Calculated properties

[RPBE] KRbSn2O3 [R-3m] (remark: doubtful: it includes the strain energy of another functional's geometry): formation energy per atom = -1.29 eV/atom